Calculations on CoF₂* → CoF* + F* on Co(0001) with RPBE//rev-vdW-DF2 yield an activation barrier from the adsorbed reactant of 0.27 eV.
Calculations on PF₃⁻ loss from Pd(PF₃)₃⁻ to form Pd(PF₃)₂ in the gas phase with ωB97M-V//ωB97X-D3(BJ) (remark: not checked against measurements) yield a dissociation energy at 0 K of 2.62 eV.
With r2SCAN-D4//ωB97X-D3(BJ), we obtain for gaseous IrCl(OH) (name: chloro(hydroxo)iridium) (remark: not checked against measurements; not a one-electron transition, so may not be a spectrum's first strong band) a vertical ionization energy of 9.43 eV.
With rev-vdW-DF2//r2SCAN+rVV10, we obtain for the etch step HBr(g) → Br (on 1 Ru) + H (on 1 O) (HBr splitting its H-Br bond, starting over Ru and O) on (110)-oriented RuO₂ with a clean surface (1.18 nm² cell) (remark: not checked against measurements; its electronic state is in doubt; r2SCAN+rVV10's magnetism here may be an artefact) a reaction energy (from the separated reactants to the product) of -2.17 eV.